DFT results

Formula, Space group, Theory, Magnetic moment per atom [μB/atom]
Ba2La2MgTi3O12, No. 148, DFT (r2SCAN), 0.0